{"formula": "ordered TiSnS2.5Te1.5", "sg": "Pm, No. 6", "case": "(001) biaxial strain, ε = +1.2%", "xc": "PBE+D3(BJ)", "computed E_gap [eV]": 0.00}